Calculated properties

| formula | symmetry | method | volume [Å³/atom] |
|---|---|---|---|
| orthorhombic Cu$_2$MgTe$_2$ | Fdd2, No. 43 | r2SCAN | 23.2 |